r2SCAN meta-GGA predicts that Bi2 Ir1 O6 Sr1 (space group P21/c) has an occupation n_2p per O atom of 5.0 and a normalized first moment of the occupied O 2p projected density of states about the VBM of -4.04 eV.
r2SCAN meta-GGA predicts that Fe1 Ni6 Zn5 (space group Cmmm) has a resistivity × MFP, worst axis of 27.9 ×10⁻¹⁶ Ω m².